Relaxed structures from a DFT study of a Ga vacancy near the interface of Al2O3 on As-terminated In0.5Ga0.5As(001)

They can include metastable forms and reference structures, such as a clean host or a free molecule. Learned potentials proposed many of the starting structures, and made any amorphous part.

A periodic cell (Al58As56Ga23H4In24O81, charge -2, net moment 1 μB), relaxed in HSE06:
246
Lattice="11.849 0 0 0 11.7451 0 -0.5169 -0.4714 31.2563" pbc="T T T"
As 4.147 4.594 0.177
As 10.606 4.793 0.241
As 7.91 2.024 0.312
As 0.616 6.457 0.252
As 8.087 7.744 0.256
H 5.214 5.641 0.448
As 9.594 9.655 0.641
As 3.8 10.172 0.838
In 11.573 2.529 1.23
In 5.722 8.633 1.514
Ga 2.479 5.567 1.738
In 5.665 2.839 1.798
Ga 9.008 5.89 1.76
In 11.744 8.516 1.808
Ga 8.463 11.65 1.762
As 3.965 1.196 2.898
As 1.586 10.162 2.903
As 7.394 4.389 3.044
As 4.051 7.094 3.033
As 10.061 1.291 3.064
As 1.282 3.908 3.082
As 7.193 10.067 3.207
As 10.146 7.224 3.425
In 11.716 11.465 4.437
Ga 2.871 2.69 4.529
Ga 8.681 2.784 4.513
Ga 2.696 8.635 4.486
In 5.572 11.665 4.523
In 11.716 5.521 4.618
In 5.684 5.713 4.558
Ga 8.666 8.709 4.704
As 1.408 1.243 6.001
As 7.288 1.305 5.998
As 1.416 7.119 6.031
As 4.08 10.09 6.031
As 4.133 4.211 6.061
As 10.019 4.185 6.094
As 7.259 7.19 6.082
As 10.09 10.164 6.087
In 5.727 2.749 7.526
In 11.673 2.703 7.49
Ga 2.773 5.691 7.508
Ga 8.646 5.708 7.519
In 11.654 8.599 7.5
In 5.683 8.68 7.541
Ga 2.734 11.542 7.509
Ga 8.678 11.619 7.494
As 4.12 1.274 9.01
As 10.05 1.296 9.003
As 1.386 4.228 8.981
As 7.291 4.248 9.025
As 4.112 7.159 9.006
As 10.026 7.171 9.008
As 1.38 10.08 9.019
As 7.318 10.148 8.997
Ga 8.699 2.786 10.448
In 5.741 -0.152 10.507
Ga 2.759 2.775 10.452
In 5.678 5.707 10.504
In 11.611 5.668 10.459
Ga 2.746 8.6 10.477
Ga 8.671 8.677 10.477
In 11.639 11.569 10.475
As 1.36 1.357 11.935
As 4.165 10.046 11.93
As 7.338 1.378 11.968
As 4.105 4.213 12.006
As 10.056 4.186 11.987
As 1.338 7.136 11.95
As 7.278 7.2 11.952
As 10.056 10.135 11.99
Ga 2.781 -0.162 13.26
Ga 8.737 -0.046 13.431
Ga 2.653 5.646 13.44
Ga 8.638 5.686 13.352
In -0.188 2.774 13.547
In 5.772 2.817 13.511
In -0.209 8.627 13.454
In 5.729 8.633 13.53
As 4.12 1.241 14.781
As 9.95 7.115 14.837
As 1.404 10.233 14.767
As 3.996 7.11 14.887
As 7.38 10.255 14.858
As 7.296 4.404 15.026
As 10.106 1.331 15.108
As 1.354 4.229 15.114
Ga 2.838 8.859 16.228
Ga 8.753 8.757 16.272
In 5.612 -0.21 16.355
Ga 2.758 2.516 16.415
Ga 8.678 2.918 16.453
In 5.501 5.73 16.541
In 11.496 5.774 16.47
In -0.099 -0.238 16.566
As 0.718 7.982 17.456
As 6.561 7.972 17.523
As 4.529 3.56 17.748
H 8.416 0.33 17.752
As 2.089 0.557 17.782
As 7.306 1.365 17.786
As 4.647 9.591 17.835
As 10.613 9.468 17.863
As 9.992 4.529 18.292
H 1.035 7.693 18.909
Al 3.018 4.002 19.481
O 9.629 -0.184 19.765
O 1.42 4.717 19.829
Al -0.152 3.804 19.94
O 6.887 5.947 19.884
Al 6.915 7.882 19.937
O 0.012 2.015 20.006
Al 8.643 5.752 20.031
Al 1.573 1.08 20.094
Al 7.491 1.774 20.226
O 6.956 9.661 20.201
O 4.568 0.377 20.341
O 8.786 7.53 20.435
Al 10.423 1.099 20.545
Al 8.366 10.707 20.529
O 9.15 2.382 20.573
O 2.777 2.499 20.573
O 3.837 5.202 20.608
O 6.115 2.807 20.747
Al 5.671 10.866 20.699
Al 4.505 1.988 20.79
Al 5.483 5.798 20.938
O 7.168 0.199 20.991
Al 2.141 5.873 21.126
O 5.448 7.565 21.132
O 1.135 -0.083 21.318
O 2.629 7.551 21.472
O 11.173 3.92 21.666
O 8.76 4.996 21.659
O 0.408 6.404 21.729
Al 9.851 8.288 21.704
O -0.299 8.921 21.891
O 9.153 9.922 21.897
Al 9.37 3.362 22.081
Al 4.13 8.361 22.079
O 4.757 10.074 22.061
O 10.525 0.786 22.315
O 6.258 5.155 22.448
Al 0.646 10.447 22.432
O 4.41 2.698 22.51
Al 6.194 3.35 22.496
Al 1.079 7.891 22.479
O 2.04 4.819 22.593
O 7.826 2.605 22.704
Al 0.228 4.998 22.765
Al 2.761 3.272 22.893
Al 7.945 5.921 22.989
O 9.283 7.207 23.023
O 1.95 9.439 23.057
Al 9.739 10.887 23.266
Al 11.456 1.853 23.391
O 1.259 2.51 23.352
Al 4.816 11.008 23.628
O 10.153 3.028 23.738
O 5.927 0.784 23.767
O 4.091 7.75 23.769
O 11.392 10.754 23.881
O 8.493 0.087 24.054
Al 7.498 1.545 24.087
O 3.572 0.53 24.166
O 1.156 7.425 24.222
O 6.132 3.173 24.342
O 7.101 7.086 24.274
O 6.15 10.049 24.402
Al 4.678 1.939 24.504
O 8.341 4.891 24.463
O -0.383 5.216 24.455
O 9.039 9.505 24.514
Al 8.822 7.784 24.648
O 3.277 3.297 24.681
Al 2.532 8.67 24.656
Al 5.39 7.211 24.82
O 3.807 9.98 24.886
O 0.079 1.335 25.004
Al 9.986 4.282 24.998
Al 7.718 10.516 24.982
Al 6.68 4.647 25.152
Al 1.56 2.349 25.28
O 5.112 5.503 25.283
Al -0.106 -0.312 25.524
Al 0.749 6.235 25.497
Al 3.037 -0.316 25.718
O 1.411 10.605 25.791
O 7.933 1.692 25.881
Al 3.589 4.649 25.856
O 2.435 5.908 25.979
O 9.67 7.186 25.994
Al 5.347 9.864 26.033
O 2.504 1.267 26.342
O 5.005 1.921 26.294
O 1.047 3.612 26.325
O 5.357 8.111 26.353
O 2.275 8.405 26.419
O 9.872 3.482 26.546
O 7.132 10.271 26.609
O 10.468 0.19 26.684
Al 9.547 1.722 26.757
Al 6.588 2.333 26.847
O 6.803 4.104 26.79
O 4.418 11.078 26.943
O 0.337 6.703 27.207
O 3.638 3.847 27.447
Al 1.179 9.535 27.412
Al 10.195 7.939 27.478
O 11.171 9.41 27.507
Al 3.564 2.034 27.571
Al 2.242 6.971 27.581
Al 1.159 3.637 28.055
Al 5.231 7.642 28.09
O 0.826 11.176 28.147
Al 7.771 10.074 28.249
O 3.92 6.496 28.266
O 8.529 8.477 28.265
Al 6.765 4.877 28.371
O 6.637 6.629 28.427
Al 10.859 11.132 28.395
O 6.935 2.024 28.5
O 9.386 2.005 28.511
Al 9.732 3.755 28.529
O -0.434 4.203 28.639
O 1.981 2.162 28.688
O 1.824 5.252 28.697
Al 4.799 11.21 28.713
O 9.055 11.181 28.707
O 8.449 4.953 28.793
O 1.872 8.441 28.775
O 4.523 1.343 28.918
O 10.246 6.82 28.868
O 4.731 9.136 28.864
Al 3.675 4.851 28.995
Al -0.021 5.934 28.951
O 6.579 11.131 29.046
Al 8.417 6.855 29.161
Al 8.048 0.825 29.301
O 5.478 4.115 29.266
O 3.101 11.065 29.35
Al 1.652 0.46 29.354
Al 3.115 9.289 29.739
Al 5.697 2.363 29.772
H 9.425 9.444 30.458
As -0.176 0.073 30.854

A periodic cell (Al58As56Ga23H4In24O81, charge -3), relaxed in HSE06:
246
Lattice="11.849 0 0 0 11.7451 0 -0.5169 -0.4714 31.2563" pbc="T T T"
As 4.124 4.301 0.224
As 10.598 4.7 0.34
As 8.22 7.666 0.26
As 7.922 1.968 0.355
H 5.237 5.279 0.528
As 0.649 6.317 0.513
As 9.677 9.601 0.678
In 11.562 2.417 1.253
In 5.754 8.287 1.387
Ga 8.454 11.581 1.738
In 5.679 2.682 1.848
Ga 9.022 5.81 1.82
Ga 2.607 5.442 1.866
In 11.782 8.48 1.91
As 3.958 1.059 2.938
As 1.653 10.108 2.957
As 10.054 1.182 3.101
As 1.282 3.792 3.139
As 7.377 4.299 3.089
As 7.078 9.965 3.079
As 4.1 7.012 3.186
As 10.143 7.161 3.48
In 11.742 11.368 4.445
Ga 8.678 2.697 4.527
In 5.559 11.542 4.547
Ga 2.846 2.555 4.561
In 11.715 5.429 4.646
Ga 2.691 8.555 4.557
In 5.695 5.591 4.659
Ga 8.585 8.63 4.656
As 7.276 1.21 6.006
As 10.046 10.079 6.049
As 1.391 1.141 6.051
As 4.11 4.083 6.103
As 10.006 4.105 6.12
As 1.395 7.032 6.077
As 7.258 7.117 6.124
As 4.081 10.004 6.095
In 5.721 2.645 7.55
In 11.664 2.632 7.509
Ga 2.762 5.598 7.529
Ga 8.652 5.641 7.541
In 11.606 8.523 7.491
Ga 8.679 11.543 7.489
In 5.683 8.595 7.584
Ga 2.727 11.46 7.552
As 4.106 1.2 9.048
As 10.035 1.226 9.012
As 1.372 4.153 9.006
As 7.277 4.179 9.031
As 4.096 7.078 9.026
As 10.011 7.108 9.04
As 1.344 9.999 9.026
As 7.318 10.087 9.013
Ga 8.69 2.727 10.449
Ga 2.75 2.715 10.475
In 5.672 5.641 10.516
In 11.606 5.608 10.47
Ga 2.725 8.532 10.479
Ga 8.659 8.623 10.495
In 5.742 11.53 10.522
In 11.63 11.511 10.483
As 1.341 1.305 11.948
As 4.147 9.991 11.925
As 7.328 1.334 11.974
As 10.043 4.133 11.988
As 4.093 4.163 12.022
As 1.324 7.081 11.96
As 7.261 7.151 11.962
As 10.04 10.092 12.001
Ga 8.633 5.642 13.349
Ga 2.775 11.536 13.258
Ga 8.728 -0.077 13.436
Ga 2.643 5.605 13.448
In -0.22 8.585 13.448
In 5.772 2.781 13.517
In 5.715 8.601 13.53
In -0.203 2.735 13.555
As 4.114 1.206 14.769
As 9.933 7.087 14.828
As 1.381 10.2 14.755
As 3.974 7.094 14.879
As 7.363 10.236 14.856
As 7.288 4.382 15.023
As 10.079 1.309 15.119
As 1.337 4.199 15.113
Ga 2.824 8.848 16.218
Ga 8.737 8.735 16.26
In 5.608 -0.218 16.363
Ga 2.76 2.493 16.399
Ga 8.658 2.907 16.468
In 5.492 5.73 16.517
In 11.487 5.762 16.46
In -0.117 11.485 16.551
As 0.702 7.971 17.449
As 6.547 7.972 17.509
As 2.076 0.525 17.743
As 4.541 3.571 17.693
H 8.394 0.341 17.802
As 7.278 1.374 17.818
As 10.592 9.452 17.847
As 4.625 9.582 17.82
As 9.976 4.555 18.289
H 1.009 7.674 18.902
Al 3.039 4.026 19.428
O 9.667 -0.139 19.765
O 1.439 4.747 19.779
O 0.008 2.068 19.946
Al -0.14 3.85 19.911
O 6.9 5.986 19.867
Al 6.927 7.935 19.919
Al 1.565 1.124 20.028
Al 8.651 5.799 20.034
O 6.973 9.724 20.168
Al 7.465 1.83 20.265
O 4.601 0.423 20.377
O 2.792 2.498 20.413
O 8.787 7.582 20.425
Al 10.431 1.165 20.541
O 3.85 5.251 20.543
Al 8.391 10.761 20.514
O 9.132 2.433 20.573
Al 5.713 10.927 20.734
Al 4.46 2.028 20.844
O 6.076 2.841 20.78
Al 5.49 5.846 20.909
O 7.204 0.244 21.023
Al 2.165 5.926 21.051
O 5.462 7.62 21.093
O 1.111 -0.004 21.279
O 2.657 7.616 21.377
O 11.186 3.95 21.642
O 0.415 6.468 21.608
O 8.77 5.054 21.665
Al 9.851 8.342 21.696
O -0.298 8.991 21.816
O 9.149 9.976 21.897
Al 4.146 8.432 22.026
Al 9.357 3.409 22.086
O 4.797 10.133 22.075
O 10.539 0.891 22.313
Al 1.102 7.972 22.339
O 6.246 5.213 22.426
Al 0.629 10.521 22.389
O 4.336 2.83 22.517
Al 6.156 3.412 22.522
O 2.048 4.938 22.559
O 7.804 2.674 22.712
Al 0.227 5.087 22.686
O 1.976 9.526 22.95
Al 7.933 5.98 22.988
O 9.291 7.27 23.019
Al 2.778 3.469 23.087
Al 9.711 10.937 23.277
Al -0.381 1.973 23.379
O 1.264 2.675 23.425
Al 4.816 11.107 23.639
O 10.134 3.109 23.741
O 4.098 7.815 23.709
O 5.899 0.903 23.763
O 11.374 10.784 23.844
O 8.492 0.165 24.077
Al 7.482 1.621 24.108
O 1.184 7.501 24.053
O 3.569 0.639 24.191
O 7.089 7.172 24.204
O 6.114 3.251 24.365
O 11.434 5.303 24.356
O 6.154 10.19 24.433
O 8.312 4.957 24.474
Al 2.566 8.737 24.54
O 9.025 9.569 24.517
Al 4.662 2.038 24.594
Al 8.795 7.845 24.646
O 3.307 3.428 24.806
Al 5.391 7.27 24.776
O 3.804 10.072 24.848
O 0.073 1.373 24.959
Al 9.978 4.377 24.994
Al 7.728 10.593 25.032
Al 6.673 4.699 25.206
Al 1.512 2.413 25.35
O 5.122 5.581 25.312
Al 0.714 6.361 25.311
Al -0.139 -0.262 25.484
Al 3.023 -0.234 25.716
O 1.396 10.703 25.747
O 7.898 1.747 25.914
O 2.31 5.905 25.879
Al 3.605 4.8 26.043
O 9.581 7.178 25.993
Al 5.338 9.936 26.055
O 5.401 8.18 26.276
O 2.292 8.47 26.27
O 2.495 1.341 26.37
O 4.98 2.037 26.378
O 0.926 3.616 26.397
O 9.867 3.547 26.539
O 7.135 10.32 26.644
O 10.473 0.251 26.674
Al 9.536 1.77 26.757
O 6.8 4.154 26.841
Al 6.578 2.39 26.926
O 0.239 6.948 26.897
O 4.374 11.148 26.954
Al 1.175 9.597 27.285
Al 2.122 7.029 27.431
Al 10.496 7.809 27.362
O 11.171 9.471 27.404
O 3.437 3.921 27.613
Al 3.501 2.098 27.662
O 3.904 6.464 27.85
Al 5.222 7.637 27.992
Al 1.228 3.709 28.095
O 0.87 11.189 28.152
O 8.567 8.503 28.327
Al 7.797 10.071 28.277
Al 6.777 4.93 28.433
O 6.633 6.671 28.419
Al 10.871 11.128 28.37
O 9.34 2.062 28.494
Al 9.759 3.796 28.473
O 6.878 2.082 28.588
O 1.816 8.5 28.589
O 1.698 5.484 28.696
O 4.769 9.191 28.688
Al 4.79 11.204 28.74
O 9.062 11.226 28.704
O 1.934 2.142 28.758
O -0.406 4.179 28.757
O 8.496 5.015 28.782
O 10.393 6.834 28.883
O 4.473 1.333 28.965
Al 8.501 6.909 29.122
O 6.586 11.158 29.064
Al 3.66 5.196 29.182
Al 8.001 0.834 29.31
O 5.456 4.203 29.313
Al 1.673 0.411 29.423
Al -0.028 5.834 29.355
Al 3.154 9.132 29.581
O 3.148 10.953 29.565
Al 5.594 2.429 29.836
H 9.538 9.38 30.501
As -0.172 -0.03 30.886
As 3.348 7.233 30.998

A periodic cell (Al58As56Ga23H4In24O81, net moment 1 μB), relaxed in HSE06:
246
Lattice="11.849 0 0 0 11.7451 0 -0.5169 -0.4714 31.2563" pbc="T T T"
As 8.001 7.779 0.132
As 8.23 2.031 0.236
As 4.067 4.935 0.208
As 0.543 6.505 0.249
As 10.578 4.768 0.272
As 1.048 0.721 0.369
H 5.238 5.857 0.504
As 9.489 9.697 0.569
In 5.151 8.934 1.039
In 5.54 2.891 1.331
In 11.673 2.775 1.597
Ga 8.419 0.002 1.672
Ga 8.897 5.931 1.688
In 11.59 8.579 1.697
As 2.794 11.508 1.745
Ga 2.412 5.844 1.764
As 7.224 4.368 2.885
As 6.928 10.155 2.892
As 3.959 7.399 2.963
As 9.972 1.382 3.091
As 4.002 1.477 3.098
As 1.291 4.229 3.231
As 1.28 10.178 3.188
As 10.008 7.321 3.365
In 5.612 5.841 4.385
In 5.589 -0.069 4.547
Ga 8.553 2.9 4.468
Ga 8.441 8.812 4.535
In 11.503 -0.04 4.631
Ga 2.706 8.734 4.63
Ga 2.684 2.881 4.694
In 11.573 5.73 4.705
As 7.213 1.415 5.986
As 4.106 4.384 6.027
As 7.146 7.274 5.997
As 9.893 10.198 6.036
As 1.319 1.361 6.099
As 9.9 4.281 6.073
As 1.323 7.269 6.087
As 4.037 10.227 6.088
Ga 8.579 -0.046 7.496
In 11.547 2.841 7.544
In 5.654 2.872 7.518
Ga 2.7 5.798 7.525
Ga 8.55 5.816 7.493
In 11.521 8.73 7.527
Ga 2.677 -0.089 7.588
In 5.626 8.737 7.553
As 4.072 1.393 9.02
As 9.96 1.365 9.002
As 1.318 4.33 8.984
As 7.223 4.348 9.013
As 4.046 7.24 9.013
As 9.933 7.251 9.002
As 1.291 10.179 9.024
As 7.244 10.222 8.997
Ga 8.622 2.867 10.45
In 5.678 -0.071 10.517
In 11.564 -0.08 10.501
Ga 2.692 2.869 10.469
In 5.613 5.784 10.52
In 11.537 5.764 10.469
Ga 2.669 8.681 10.482
Ga 8.601 8.756 10.494
As 1.307 1.434 11.937
As 4.105 10.114 11.918
As 7.284 1.446 11.967
As 4.052 4.284 12.013
As 10.001 4.252 11.975
As 1.279 7.213 11.951
As 7.222 7.267 11.957
As 10 10.198 11.995
Ga 2.728 -0.101 13.259
Ga 8.685 0.015 13.437
Ga 2.601 5.718 13.443
Ga 8.588 5.745 13.356
In 11.609 2.845 13.549
In 5.723 2.877 13.52
In 5.67 8.697 13.533
In 11.587 8.693 13.473
As 4.083 1.283 14.772
As 9.91 7.158 14.841
As 1.372 10.285 14.773
As 3.954 7.163 14.891
As 7.333 10.304 14.854
As 7.263 4.447 15.027
As 10.074 1.374 15.096
As 1.319 4.286 15.106
Ga 2.802 8.904 16.246
Ga 8.712 8.803 16.268
In 5.567 -0.171 16.361
Ga 2.73 2.569 16.398
Ga 8.653 2.948 16.446
In 5.464 5.767 16.535
In 11.467 5.815 16.471
In -0.131 -0.192 16.569
As 0.684 8.023 17.454
As 6.535 7.994 17.519
H 8.405 0.334 17.709
As 4.53 3.566 17.722
As 2.083 0.598 17.759
As 7.298 1.372 17.77
As 10.579 9.509 17.857
As 4.633 9.62 17.851
As 10.006 4.505 18.278
H 1.002 7.737 18.907
Al 3.032 3.964 19.475
O 9.617 -0.211 19.764
O 1.433 4.675 19.825
Al -0.139 3.761 19.925
O 6.899 5.912 19.862
Al 6.927 7.844 19.924
O 0.028 1.972 20.015
Al 8.656 5.713 20.009
Al 1.599 1.052 20.088
Al 7.502 1.735 20.206
O 6.961 9.615 20.215
O 4.55 0.333 20.349
O 8.803 7.49 20.412
Al 10.431 1.061 20.534
Al 8.364 10.667 20.53
O 9.164 2.343 20.561
O 2.795 2.483 20.627
O 3.852 5.159 20.607
O 6.125 2.771 20.738
Al 5.663 10.82 20.679
Al 4.525 1.942 20.799
Al 5.501 5.751 20.919
O 7.16 0.162 20.975
Al 2.161 5.83 21.118
O 5.467 7.516 21.129
O 1.186 -0.135 21.295
O 2.649 7.508 21.481
O 8.768 4.95 21.637
O 11.192 3.865 21.663
O 0.426 6.361 21.722
Al 9.879 8.24 21.672
O -0.262 8.871 21.872
O 9.183 9.875 21.885
Al 9.378 3.322 22.062
Al 4.157 8.31 22.068
O 4.765 10.025 22.065
O 10.553 0.737 22.311
O 6.272 5.111 22.439
Al 0.703 10.383 22.382
O 4.445 2.63 22.529
Al 6.218 3.308 22.486
Al 1.101 7.835 22.485
O 2.058 4.767 22.583
O 7.841 2.549 22.688
Al 0.252 4.951 22.744
Al 2.78 3.21 22.831
Al 7.958 5.879 22.962
O 9.318 7.152 22.99
O 1.97 9.382 23.093
Al 9.789 10.85 23.233
O 1.297 2.441 23.342
Al -0.371 1.839 23.362
Al 4.831 10.952 23.628
O 10.158 2.987 23.726
O 5.942 0.717 23.77
O 4.123 7.698 23.772
O -0.388 10.698 23.839
O 8.518 0.013 24.029
Al 7.517 1.471 24.052
O 3.589 0.474 24.185
O 7.141 7.051 24.248
O 1.207 7.344 24.224
O 6.158 3.112 24.336
O 8.35 4.844 24.443
O -0.343 5.148 24.44
O 6.163 9.991 24.413
Al 4.7 1.895 24.486
O 9.093 9.437 24.526
Al 8.874 7.714 24.617
O 3.294 3.252 24.671
Al 2.602 8.556 24.651
Al 5.441 7.149 24.798
O 3.809 9.929 24.918
O 0.079 1.33 25.004
Al 9.999 4.266 24.963
Al 7.752 10.437 24.962
Al 6.706 4.575 25.151
Al 1.606 2.324 25.26
O 5.146 5.447 25.292
Al -0.038 -0.346 25.419
Al 0.782 6.154 25.485
Al 3.08 -0.347 25.746
O 7.973 1.619 25.85
Al 3.616 4.59 25.857
O 9.745 7.028 25.917
O 2.469 5.863 26
Al 5.375 9.807 26.041
O 1.421 10.669 26.021
O 5.036 1.866 26.294
O 1.084 3.57 26.329
O 5.401 8.05 26.328
O 2.538 1.245 26.352
O 2.283 8.372 26.434
O 10.471 0.041 26.548
O 9.912 3.424 26.501
Al 9.61 1.645 26.643
O 7.18 10.22 26.609
Al 6.633 2.252 26.833
O 6.838 4.019 26.785
O 4.442 11.015 26.98
O 0.333 6.659 27.196
Al 10.352 7.726 27.391
O 11.267 9.26 27.414
O 3.63 3.789 27.474
Al 1.262 9.496 27.496
Al 3.62 1.972 27.574
Al 2.284 6.917 27.578
Al 5.325 7.549 28.043
Al 1.228 3.559 28.054
Al 10.809 10.871 28.069
O 8.63 8.383 28.187
Al 7.847 9.964 28.233
O 3.969 6.459 28.251
O 9.503 1.871 28.411
Al 9.784 3.654 28.407
Al 6.815 4.76 28.381
O 6.707 6.517 28.372
O 6.998 1.958 28.493
O 0.664 11.091 28.515
O 2.006 2.052 28.727
O -0.386 4.085 28.656
O 1.836 5.22 28.686
Al 4.892 11.141 28.723
O 9.189 11.053 28.725
O 8.508 4.825 28.78
O 10.292 6.694 28.839
O 2.001 8.408 28.831
O 4.887 9.074 28.819
O 4.574 1.243 28.915
Al 3.724 4.834 29.008
Al 0.018 5.819 28.967
O 6.694 11.076 29.042
Al 8.475 6.781 29.122
Al 8.143 0.75 29.257
O 5.495 4.031 29.28
Al 1.777 0.384 29.509
O 3.202 10.912 29.513
Al 5.759 2.272 29.8
Al 3.349 9.123 29.788
H 9.423 9.493 30.417

A periodic cell (Al58As56Ga23H4In24O81, net moment 1 μB), relaxed in HSE06:
246
Lattice="11.849 0 0 0 11.7451 0 -0.5169 -0.4714 31.2563" pbc="T T T"
As 7.969 2.079 0.224
As 4.17 4.538 0.171
As 0.938 0.542 0.281
As 8.087 7.71 0.295
As 10.662 4.744 0.438
H 5.36 5.44 0.446
As 0.678 6.401 0.507
As 3.312 9.249 0.645
As 9.544 9.674 0.659
In -0.011 2.663 1.61
In 5.743 8.74 1.571
Ga 8.46 0.032 1.723
As 2.774 11.42 1.679
Ga 2.702 5.623 1.841
In 11.657 8.538 1.781
Ga 9.01 5.89 1.891
In 5.636 2.506 1.954
As 7.372 4.349 3.045
As 10.055 1.382 3.113
As 4.202 7.154 3.153
As 1.355 10.092 3.196
As 7.05 10.366 3.213
As 1.564 3.991 3.29
As 10.138 7.309 3.508
In 5.35 0.395 4.453
Ga 8.688 2.885 4.58
In 5.79 5.706 4.633
Ga 2.856 8.67 4.627
In 11.608 11.657 4.617
In -0.057 5.623 4.713
Ga 8.587 8.844 4.709
Ga 2.925 2.745 4.923
As 7.296 1.394 6.03
As 4.15 10.282 6.022
As 10.064 4.276 6.129
As 1.466 7.225 6.112
As 7.286 7.274 6.12
As 10.049 10.216 6.148
As 1.399 1.283 6.171
As 4.246 4.315 6.242
Ga 8.664 -0.046 7.552
In 11.665 2.829 7.611
Ga 2.804 5.797 7.622
Ga 8.699 5.807 7.568
In 11.664 8.684 7.571
In 5.721 8.798 7.555
Ga 2.772 11.573 7.626
In 5.823 2.802 7.666
As 4.161 7.279 9.046
As 4.156 1.334 9.076
As 10.053 1.363 9.053
As 1.422 4.316 9.053
As 7.361 4.351 9.093
As 10.06 7.245 9.067
As 1.395 10.138 9.09
As 7.338 10.223 9.05
In 11.652 -0.099 10.531
Ga 2.794 2.839 10.513
Ga 8.732 2.861 10.519
In 11.633 5.741 10.534
In 5.712 5.796 10.547
Ga 2.772 8.664 10.546
Ga 8.695 8.749 10.533
In 5.764 -0.096 10.583
As 1.385 1.419 11.971
As 7.368 1.439 12.009
As 10.091 4.247 12.043
As 4.141 4.287 12.032
As 1.368 7.202 11.998
As 7.31 7.269 11.996
As 4.193 10.095 11.984
As 10.083 10.197 12.031
Ga 2.799 -0.114 13.291
Ga 8.659 5.745 13.396
Ga 8.763 0.011 13.474
In 5.796 2.878 13.542
Ga 2.682 5.703 13.474
In -0.186 8.686 13.5
In -0.16 2.822 13.593
In 5.755 8.677 13.586
As 4.143 1.287 14.785
As 1.435 10.281 14.803
As 4.02 7.15 14.925
As 9.977 7.169 14.868
As 7.408 10.302 14.887
As 7.318 4.449 15.05
As 10.134 1.371 15.135
As 1.387 4.282 15.133
Ga 8.785 8.81 16.304
Ga 2.856 8.891 16.268
In 5.624 -0.169 16.364
Ga 2.783 2.563 16.406
Ga 8.703 2.958 16.466
In 11.525 5.813 16.483
In -0.076 -0.2 16.594
In 5.516 5.748 16.569
As 0.747 8.011 17.479
As 6.582 7.996 17.51
H 8.432 0.346 17.726
As 4.573 3.539 17.749
As 2.133 0.604 17.774
As 7.324 1.383 17.762
As 10.65 9.503 17.9
As 4.687 9.626 17.856
As 10 4.519 18.247
H 1.073 7.723 18.93
Al 3.016 3.943 19.449
O 9.593 -0.236 19.749
O 1.415 4.654 19.764
O 6.882 5.9 19.83
Al -0.161 3.742 19.873
Al 6.916 7.842 19.91
O -0.007 1.955 19.97
Al 8.637 5.711 19.983
Al 1.568 1.048 20.08
Al 7.462 1.74 20.195
O 6.938 9.611 20.203
O 4.509 0.339 20.335
O 8.777 7.485 20.403
Al 10.398 1.049 20.51
O 9.13 2.334 20.531
Al 8.327 10.669 20.522
O 3.827 5.155 20.571
Al 5.623 10.814 20.633
O 2.752 2.488 20.657
O 6.089 2.779 20.722
Al 4.495 1.946 20.789
O 7.118 0.163 20.947
Al 5.479 5.742 20.881
Al 2.139 5.828 21.055
O 5.453 7.507 21.093
O 1.126 -0.134 21.274
O 2.639 7.509 21.415
O 11.149 3.86 21.598
O 8.742 4.954 21.61
O 0.399 6.373 21.608
Al 9.832 8.242 21.671
O -0.312 8.873 21.847
O 9.132 9.873 21.882
Al 9.337 3.318 22.026
Al 4.146 8.308 22.022
O 4.737 10.025 22.03
O 10.5 0.735 22.287
O 6.241 5.116 22.408
Al 1.084 7.843 22.386
Al 0.641 10.389 22.364
O 4.412 2.642 22.516
Al 6.178 3.316 22.472
O 1.997 4.753 22.514
Al 0.197 4.974 22.64
O 7.796 2.544 22.658
Al 2.718 3.19 22.759
Al 7.92 5.88 22.932
O 9.257 7.162 22.993
O 1.928 9.39 23.03
Al 9.728 10.844 23.229
Al 11.421 1.837 23.337
O 1.245 2.416 23.312
Al 4.792 10.964 23.595
O 10.11 2.991 23.679
O 4.102 7.706 23.727
O 5.89 0.735 23.762
O 11.403 10.71 23.82
O 8.466 0.014 24.024
Al 7.468 1.475 24.03
O 3.54 0.497 24.141
O 1.235 7.292 24.085
O 6.117 3.138 24.321
O -0.4 5.159 24.326
O 7.076 7.024 24.254
O 8.317 4.838 24.391
O 6.126 9.997 24.387
Al 4.639 1.925 24.455
O 9.037 9.426 24.526
O 3.223 3.271 24.631
Al 8.791 7.704 24.633
Al 2.578 8.555 24.561
Al 5.379 7.156 24.804
Al 9.963 4.277 24.907
O 3.762 9.95 24.862
O -0.012 1.367 25.001
Al 7.706 10.439 24.969
Al 6.677 4.615 25.116
Al 1.536 2.356 25.221
O 5.101 5.451 25.286
Al 0.81 6.094 25.32
Al -0.126 -0.31 25.397
Al 3.024 -0.322 25.691
O 7.893 1.645 25.822
Al 3.585 4.582 25.832
O 2.457 5.865 25.944
O 1.354 10.712 25.948
O 9.565 6.966 25.964
Al 5.318 9.822 26.005
O 2.464 1.271 26.306
O 4.942 1.959 26.278
O 0.982 3.63 26.259
O 5.32 8.066 26.333
O 2.227 8.398 26.316
O 10.333 0.028 26.485
O 9.859 3.435 26.452
Al 9.522 1.648 26.61
O 7.109 10.223 26.604
Al 6.557 2.313 26.789
O 6.831 4.074 26.759
O 0.285 6.698 26.904
O 4.409 11.07 26.904
Al 10.573 7.529 27.259
O 11.143 9.227 27.268
Al 1.131 9.506 27.331
O 3.48 3.822 27.476
Al 2.138 6.936 27.483
Al 3.504 2.005 27.56
Al 1.12 3.622 27.991
Al 10.633 10.802 27.986
Al 5.2 7.581 28.065
Al 9.697 3.682 28.311
O 3.831 6.487 28.252
Al 7.7 9.99 28.265
O 9.388 1.91 28.373
O 6.9 1.989 28.447
Al 6.767 4.823 28.355
O 6.595 6.559 28.437
O 8.423 8.437 28.382
O 0.468 11.097 28.398
O 1.845 2.083 28.654
O 11.359 4.065 28.691
O 1.669 5.282 28.696
O 1.773 8.415 28.654
O 9.057 11.091 28.711
Al 4.763 11.195 28.665
O 8.473 4.891 28.773
O 10.347 6.727 28.849
O 4.692 9.105 28.823
O 4.463 1.303 28.911
Al 3.627 4.858 29.007
O 6.549 11.122 29.027
Al 8.438 6.837 29.117
Al 8.015 0.785 29.229
O 5.434 4.069 29.199
O 2.998 11.006 29.239
Al 1.567 0.407 29.371
Al -0.084 5.693 29.351
Al 3.046 9.241 29.586
Al 5.666 2.334 29.739
H 9.393 9.438 30.476
